First-principles data

When the gas-phase dissociative ionization e⁻ + ZnEt2(py) → ZnEt(py) + C2H5⁺ + 2 e⁻ (py: pyridine) is calculated with PBE0-D3(BJ)//ωB97X-D3(BJ) (remark: not checked against measurements), the thermochemical threshold energy at 0 K is 10.69 eV.
We ran r²SCAN-D4//ωB97X-D3(BJ) on the gas-phase dissociative electron attachment e⁻ + SiH(OEt) → Si(OEt)⁻ + H (remark: not checked against measurements) and found that its thermochemical threshold energy at 0 K is 2.41 eV.
We ran B2GP-PLYP-D3(BJ)//ωB97X-D3(BJ) on the gas-phase electron-impact dissociative ionization IrO$_2$(OH)$_2$ + e⁻ → OH⁺ + IrO$_2$(OH) + 2e⁻ (remark: not checked against measurements) and found that its thermochemical threshold energy at 0 K is 14.28 eV.
We ran PBE0-D3(BJ)//ωB97X-D3(BJ) on the gas-phase dissociative ionization e⁻ + TaCl5(SMe2) → TaCl4(SMe2)⁺ + Cl + 2 e⁻ (remark: not checked against measurements) and found that its thermochemical threshold energy at 0 K is 10.18 eV.
When the dissociative (e,2e) reaction of gas-phase POCl$_3$ leading to neutral POCl$_2$ and the Cl⁺ ion is calculated with ωB97M-V//ωB97X-D3(BJ) (remark: not checked against measurements), the thermochemical threshold energy at 0 K is 16.70 eV.
We ran PBE0-D3(BJ)//ωB97X-D3(BJ) on the gas-phase dissociative electron attachment e⁻ + AcOEt → CH3CHOC(O)CH3 + H⁻ (parent molecule: ethyl acetate) (remark: not checked against measurements) and found that its thermochemical threshold energy at 0 K is 3.34 eV.
We ran ωB97M-V//ωB97X-D3(BJ) on the gas-phase dissociative ionization e⁻ + V(NEtMe)2 → V(NEtMe) + NEtMe⁺ (rearranged) + 2 e⁻ (remark: not checked against measurements) and found that its thermochemical threshold energy at 0 K is 8.48 eV.
When the gas-phase dissociative electron attachment e⁻ + SbCl2(NHMe) → SbCl2 + NHMe⁻ is calculated with PBE0-D3(BJ)//ωB97X-D3(BJ) (remark: not checked against measurements), the thermochemical threshold energy at 0 K is 2.26 eV.
We ran r²SCAN-D4//ωB97X-D3(BJ) on the gas-phase dissociative ionization e⁻ + SeH(OiPr) → Se(OiPr)⁺ + H + 2 e⁻ (remark: not checked against measurements) and found that its thermochemical threshold energy at 0 K is 11.11 eV.
When the gas-phase dissociative electron attachment e⁻ + Nb(vinyl)Cl4 → Nb(vinyl)Cl3⁻ + Cl is calculated with ωB97M-V//ωB97X-D3(BJ) (remark: not checked against measurements), the thermochemical threshold energy at 0 K is 0.68 eV.
We ran r²SCAN-D4//ωB97X-D3(BJ) on the gas-phase dissociative ionization e⁻ + As(NMe2) → As + NMe2⁺ + 2 e⁻ (remark: not checked against measurements; a ground state's spin is unsure; the ion is taken intact, though it has a lower isomer) and found that its thermochemical threshold energy at 0 K is 10.76 eV.
We ran r²SCAN-D4//ωB97X-D3(BJ) on the gas-phase dissociative ionization e⁻ + CHClI2 → CClI2⁺ + H + 2 e⁻ and found that its thermochemical threshold energy at 0 K is 11.23 eV.